First-principles data

Compound; Symmetry; Functional; Result
SnP₄O₁₂; C2/c; r2SCAN meta-GGA; "avg. Bader vol. (Sn) 9.3 Å3; avg. Bader vol. (P) 2.9 Å3; avg. Bader vol. (O) 16.2 Å3"
CaLiK₂Br₅; Cmc2₁; HSE06 hybrid DFT; calculated energy gap 5.7 eV
GaCd₂CuS₄; Cm; r2SCAN meta-GGA; splitting of the top two valence bands 0.06 eV
VC₁₀N₂H₈F₃; I222; r2SCAN+rVV10; "V quadrupolar coupling magnitude 12.9 MHz; highest V NQR frequency 2.51 MHz"